DFT results

Crystal, Space group, Functional, Result
Ca₆SeS₅, C2/m, DFT-PBEsol, average electronic part of the relative permittivity 5.317; long-wavelength index of refraction (isotropic average) 2.306
WTi3N4, P3m1, hybrid DFT (HSE06), average volume per atom 12 Å3/atom